First-principles data

1. Cu3AsS4 in Pmn21: r2SCAN meta-GGA B/G 2.21, compressional wave velocity 5.38 km/s, vt 2.86 km/s, average acoustic velocity 3.20 km/s, θ_Debye 362 K, minimal lattice thermal conductivity (k_min) 0.90 W/mK; vs measured: Cu3AsS4 (phase not stated): longitudinal speed of sound = 5.5 km/s (298 K, ultrasound), transverse speed of sound = 3.3 km/s (298 K, ultrasound)
2. ScTaO4 in P21/c: r2SCAN meta-GGA B/G 1.99, compressional wave velocity 7.25 km/s, vt 3.98 km/s, average acoustic velocity 4.44 km/s, θ_Debye 579 K, minimal lattice thermal conductivity (k_min) 1.6 W/mK
3. Sr5Mn3O12F in P63/m: r²SCAN+U B/G 2.21, compressional wave velocity 5.40 km/s, vt 2.87 km/s, average acoustic velocity 3.21 km/s, θ_Debye 387 K, minimal lattice thermal conductivity (k_min) 1.0 W/mK
4. Mn4Rh5Zn in P4/mmm: r2SCAN meta-GGA (remark: metallic, and in good metals electrons carry most of the heat) B/G 2.12, compressional wave velocity 5.57 km/s, vt 3.00 km/s, average acoustic velocity 3.34 km/s, θ_Debye 416 K, minimal lattice thermal conductivity (k_min) 1.1 W/mK
5. LaZr2F11 in Ibam: r2SCAN meta-GGA B/G 1.93, compressional wave velocity 6.00 km/s, vt 3.32 km/s, average acoustic velocity 3.70 km/s, θ_Debye 439 K, minimal lattice thermal conductivity (k_min) 1.1 W/mK
6. AsTeSe in C2/m: r²SCAN+rVV10 B/G 1.97, compressional wave velocity 2.83 km/s, vt 1.56 km/s, average acoustic velocity 1.73 km/s, θ_Debye 169 K, minimal lattice thermal conductivity (k_min) 0.36 W/mK
7. TaNbW in Fmm2: r2SCAN meta-GGA (remark: metallic, and in good metals electrons carry most of the heat) B/G 3.88, compressional wave velocity 4.51 km/s, vt 1.98 km/s, average acoustic velocity 2.23 km/s, θ_Debye 257 K, minimal lattice thermal conductivity (k_min) 0.71 W/mK
8. Ca4LaAu5 in P4/mmm: r2SCAN meta-GGA (remark: metallic, and in good metals electrons carry most of the heat) B/G 2.61, compressional wave velocity 3.12 km/s, vt 1.57 km/s, average acoustic velocity 1.76 km/s, θ_Debye 181 K, minimal lattice thermal conductivity (k_min) 0.42 W/mK
9. La3Ga2Al9 in Immm: r2SCAN meta-GGA (remark: metallic, and in good metals electrons carry most of the heat) B/G 1.47, compressional wave velocity 5.48 km/s, vt 3.27 km/s, average acoustic velocity 3.62 km/s, θ_Debye 391 K, minimal lattice thermal conductivity (k_min) 0.88 W/mK
10. Ba3MgIrO6 in R-3c: r2SCAN meta-GGA B/G 2.23, compressional wave velocity 4.94 km/s, vt 2.61 km/s, average acoustic velocity 2.92 km/s, θ_Debye 350 K, minimal lattice thermal conductivity (k_min) 0.91 W/mK
11. Ba2InGe3 in Cm: r2SCAN meta-GGA (remark: metallic, and in good metals electrons carry most of the heat) B/G 1.51, compressional wave velocity 3.80 km/s, vt 2.26 km/s, average acoustic velocity 2.50 km/s, θ_Debye 240 K, minimal lattice thermal conductivity (k_min) 0.48 W/mK
12. SrLaRh2In4 in Amm2: r2SCAN meta-GGA (remark: metallic, and in good metals electrons carry most of the heat) B/G 2.50, compressional wave velocity 3.70 km/s, vt 1.89 km/s, average acoustic velocity 2.11 km/s, θ_Debye 220 K, minimal lattice thermal conductivity (k_min) 0.51 W/mK
13. Ba3In11 in Immm: r2SCAN meta-GGA (remark: metallic, and in good metals electrons carry most of the heat) B/G 2.26, compressional wave velocity 3.00 km/s, vt 1.58 km/s, average acoustic velocity 1.77 km/s, θ_Debye 169 K, minimal lattice thermal conductivity (k_min) 0.35 W/mK
14. Ag3O2(CO3)2 in P21/c: r2SCAN meta-GGA B/G 2.58, compressional wave velocity 3.81 km/s, vt 1.93 km/s, average acoustic velocity 2.16 km/s, θ_Debye 272 K, minimal lattice thermal conductivity (k_min) 0.76 W/mK
15. Sr4MnN4 in Pnma: r2SCAN meta-GGA B/G 1.81, compressional wave velocity 4.69 km/s, vt 2.64 km/s, average acoustic velocity 2.94 km/s, θ_Debye 326 K, minimal lattice thermal conductivity (k_min) 0.77 W/mK
16. NbMoIr6 in P-6m2: r2SCAN meta-GGA (remark: metallic, and in good metals electrons carry most of the heat) B/G 1.73, compressional wave velocity 5.71 km/s, vt 3.26 km/s, average acoustic velocity 3.62 km/s, θ_Debye 441 K, minimal lattice thermal conductivity (k_min) 1.1 W/mK